Q: What does LDA on r2SCAN geometries give for the (0001) intrinsic stacking fault with ...ABABCACA... stacking in hexagonal aluminium nitride (No. 186)?
A: The step in an electron's potential energy across the fault (going towards the cation face) is -0.559 eV.

Q: What does HSE06 on r2SCAN geometries give for a Zn atom (bonded to 4 O and 1 H; to 4 O without the defect; 1.96 Å from the defect) at interstitial H (charge -1; as H on metal; nearest metals Ga at 1.6 Å, Zn at 2.0 Å, Zn at 2.1 Å, Zn at 3.2 Å and Zn at 3.3 Å) in amorphous In-Ga-Zn oxide (In:Ga:Zn = 1:3:6) (remark: such values missed their lab check; a learned potential made the glass; usually not the lowest form at this charge)?
A: The quadrupole coupling C_Q of ⁶⁷Zn is 21.3 MHz.